{"formula": "interstitial Y in amorphous Si4O5N2", "case": "EF halfway between the valence and conduction band edges", "xc": "r2SCAN+rVV10 on r2SCAN geometries", "remark": "not checked against measurements; a learned potential made the glass", "preferred charge state [e]": 1}
{"formula": "interstitial Al in amorphous Ga2O3", "case": "EF halfway between the valence and conduction band edges", "xc": "r2SCAN+rVV10 on r2SCAN geometries", "remark": "not checked against measurements; a learned potential made the glass", "preferred charge state [e]": 3}
{"formula": "Si", "sg": "Fd-3m, cubic", "case": "molybdenum interstitial at the Lomer edge dislocation, Burgers vector 1/2⟨110⟩, line along ⟨110⟩, glide plane (001), core structure: 5/7 ring, one defect per 15.4 Å of line", "xc": "HSE06 on r2SCAN geometries", "remark": "not checked against measurements; the crystal between the cell's cores is strongly sheared", "equilibrium charge state q at the dislocation core for EF = E_VBM + Eg/2 [e]": 0.00, "thermodynamically stable defect charge state in bulk, midgap Fermi level [e]": 0.00, "charge transition level ε(+1/0) in the bulk, relative to the VBM [eV]": 0.31}
{"formula": "extra Tl atom in organosilicate glass (SiCOH) whose bridges are one-quarter CH2", "case": "EF halfway between the valence and conduction band edges", "xc": "r2SCAN", "remark": "not checked against measurements; the glass is a bond-switching model", "preferred charge state [e]": 1}
{"formula": "single Ga atom inserted into an amorphous SiCN:H network with 21 at.% H", "case": "EF halfway between the valence and conduction band edges", "xc": "r2SCAN+rVV10 on r2SCAN geometries", "remark": "not checked against measurements; the glass is a bond-switching model; no lower charge was tried; the guest binds to a flaw of the glass in some cells", "preferred charge state [e]": 0.00}
{"formula": "interstitial Al in amorphous Al3O3N", "case": "EF halfway between the valence and conduction band edges", "xc": "r2SCAN", "remark": "not checked against measurements; a learned potential made the glass", "preferred charge state [e]": 3}
{"formula": "Zn_i in a-SiN:H ([H] = 20 at.%)", "case": "EF halfway between the valence and conduction band edges", "xc": "r2SCAN", "remark": "not checked against measurements; the glass is a bond-switching model; no lower charge was tried; the guest binds to a flaw of the glass in some cells", "preferred charge state [e]": 0.00}
{"formula": "an extra Na atom in amorphous SiO2", "case": "Fermi level at mid-gap", "xc": "r2SCAN", "remark": "not checked against measurements; a learned potential made the glass", "preferred charge state [e]": 1}
{"formula": "an extra Mg atom in amorphous SiO2", "case": "Fermi level at mid-gap", "xc": "DD-PBE0 on r2SCAN geometries", "remark": "not checked against measurements; a learned potential made the glass", "preferred charge state [e]": 2}
{"formula": "GaAs", "sg": "F-43m", "case": "interstitial Cu at the As core of the 90° Shockley partial, Burgers vector 1/6⟨112⟩, line along ⟨110⟩, glide plane (111), core structure: glide set, with the double-period reconstruction, one defect per 16.0 Å of line", "xc": "HSE06 on r2SCAN geometries", "remark": "not checked against measurements", "equilibrium charge state q at the dislocation core for EF = E_VBM + Eg/2 [e]": -1, "thermodynamically stable defect charge state in bulk, midgap Fermi level [e]": 1}
{"formula": "added calcium atom in amorphous SiOₓ at x = 1.5", "case": "EF halfway between the valence and conduction band edges", "xc": "HSE06 on r2SCAN geometries", "remark": "not checked against measurements; the glass is a bond-switching model", "preferred charge state [e]": 2}
{"formula": "In_i in a-SiN:H ([H] = 20 at.%)", "case": "EF halfway between the valence and conduction band edges", "xc": "r2SCAN+rVV10 on r2SCAN geometries", "remark": "not checked against measurements; the glass is a bond-switching model; the guest binds to a flaw of the glass in some cells", "preferred charge state [e]": 1}
{"formula": "an extra Mo atom in hydrogenated amorphous silicon, with 10% H", "case": "Fermi level at mid-gap", "xc": "PBEsol on r2SCAN geometries", "remark": "not checked against measurements; a learned potential made the glass; no lower charge was tried; this method may prefer other sites", "preferred charge state [e]": 0.00}
{"formula": "single K interstitial in H-free a-SiOC containing 9% C", "case": "EF halfway between the valence and conduction band edges", "xc": "DD-PBE0 on r2SCAN geometries", "remark": "not checked against measurements; the glass is a bond-switching model", "preferred charge state [e]": 1}
{"formula": "SiC", "sg": "P6_3mc, hexagonal", "case": "nickel replacing silicon at the carbon-core 90° Shockley partial basal dislocation, 4H polytype, Burgers vector 1/3⟨1-100⟩, line along ⟨11-20⟩, glide plane (0001), core structure: glide set, with the double-period reconstruction, one defect per 12.3 Å of line", "xc": "HSE06 on r2SCAN geometries", "remark": "not checked against measurements", "equilibrium charge state q at the dislocation core for EF = E_VBM + Eg/2 [e]": -1, "thermodynamically stable defect charge state in bulk, midgap Fermi level [e]": -1, "core-site defect level (0/-1) above bulk Ev [eV]": 1.17, "core-site defect level (-1/-2) above bulk Ev [eV]": 2.70, "charge transition level ε(+1/0) in the bulk, relative to the VBM [eV]": 0.40, "charge transition level ε(0/-1) in the bulk, relative to the VBM [eV]": 0.82}
{"formula": "an extra Ru atom in amorphous silicon oxycarbide with 9% C and no H", "case": "Fermi level at mid-gap", "xc": "PBEsol on r2SCAN geometries", "remark": "not checked against measurements; the glass is a bond-switching model", "preferred charge state [e]": 0.00}
{"formula": "single Ru atom inserted into an amorphous SiCN:H network with 39 at.% H", "case": "EF halfway between the valence and conduction band edges", "xc": "DD-PBE0 on r2SCAN geometries", "remark": "not checked against measurements; the glass is a bond-switching model", "preferred charge state [e]": 0.00}
{"formula": "interstitial K in amorphous WO3", "case": "EF halfway between the valence and conduction band edges", "xc": "r2SCAN+rVV10 on r2SCAN geometries", "remark": "not checked against measurements; a learned potential made the glass", "preferred charge state [e]": 1}
{"formula": "Li_i in a-SiOCN:H (11% H)", "case": "EF halfway between the valence and conduction band edges", "xc": "DD-PBE0 on r2SCAN geometries", "remark": "not checked against measurements; the glass is a bond-switching model", "preferred charge state [e]": 1}
{"formula": "Cd_i in a-SiN:H ([H] = 20 at.%)", "case": "EF halfway between the valence and conduction band edges", "xc": "DD-PBE0 on r2SCAN geometries", "remark": "not checked against measurements; the glass is a bond-switching model; no lower charge was tried", "preferred charge state [e]": 0.00}
{"formula": "interstitial Al in amorphous Y2O3", "case": "EF halfway between the valence and conduction band edges", "xc": "r2SCAN", "remark": "not checked against measurements; a learned potential made the glass", "preferred charge state [e]": 3}
{"formula": "interstitial Cu in amorphous Si3N4", "case": "EF halfway between the valence and conduction band edges", "xc": "DD-PBE0 on r2SCAN geometries", "remark": "not checked against measurements; a learned potential made the glass; the guest binds to a flaw of the glass in some cells", "preferred charge state [e]": 1}
{"formula": "an extra Mg atom in organosilicate glass (SiCOH) with two methyl groups to three Si", "case": "Fermi level at mid-gap", "xc": "r2SCAN", "remark": "not checked against measurements; the glass is a bond-switching model", "preferred charge state [e]": 2}
{"formula": "extra Na atom in OSG (SiCOH) with a CH3:Si ratio of 1:3", "case": "EF halfway between the valence and conduction band edges", "xc": "PBEsol on r2SCAN geometries", "remark": "not checked against measurements; the glass is a bond-switching model", "preferred charge state [e]": 1}